DFT results

Calculations on TaIr4Al5 in P4/mmm with LDA yield a density of electronic states g(E) within roughly 0.4 eV on either side of the Fermi level of 0.279 states/eV per atom. With HSE12s, we obtain for a (001)-oriented Fe1 La1 Si2 surface in Cmcm, orthorhombic (6.0 Å thick) (remark: doubtful: it includes the strain energy of another functional's geometry) a surface energy per unit area of 0.16 J/m².